Simulation summary

With HSE06 on r2SCAN geometries, we obtain for an In atom (bonded to 5 O; 2.90 Å from the defect) at interstitial H (charge +1; as a hydroxyl; nearest metals Zn at 2.5 Å, Ga at 2.5 Å, In at 2.6 Å, In at 2.8 Å and In at 2.9 Å) in amorphous In-Ga-Zn oxide (In:Ga:Zn = 3:1:2) (remark: such values missed their lab check, which had only other elements; a learned potential made the glass) an indium-115 quadrupolar coupling C_Q of -335 MHz.

Calculations on an In atom (neighbours O at 2.08, 2.15, 2.18, 2.27 and 2.34 Å; H at 1.88 Å; nearest metal Ga at 2.97 Å; 1.88 Å from the defect) at interstitial H (charge -1; as H on metal; nearest metals In at 1.9 Å, In at 2.1 Å, In at 2.8 Å, In at 2.8 Å and Zn at 2.9 Å) in a-InGaZnO<sub>4</sub> (low density, 4.75 g/cc) with r2SCAN meta-GGA (remark: such values missed their lab check, which had only other elements; a learned potential made the glass; the structure isn't a minimum in HSE06; usually not the lowest form at this charge) yield an indium-115 quadrupolar coupling C_Q of -113 MHz and a quadrupolar asymmetry parameter η<sub>Q</sub> of 0.68.